{"compound": "NbWTe₄", "system": "atomically thin sheet", "method": "r2SCAN+rVV10", "work function [eV]": 5.03}
{"compound": "Ge2Sb2S5", "system": "sheet, on the lattice of Ge2Al2S5", "method": "DFT-r2SCAN", "remark": "doubtful", "work function [eV]": 4.61}
{"compound": "VTaPtS₆", "system": "atomically thin sheet", "method": "DFT (LDA)", "work function [eV]": 5.41}
{"compound": "Sn₂TiS₃Se₃", "system": "atomically thin sheet", "method": "DFT-PBEsol", "remark": "doubtful", "work function [eV]": 5.96}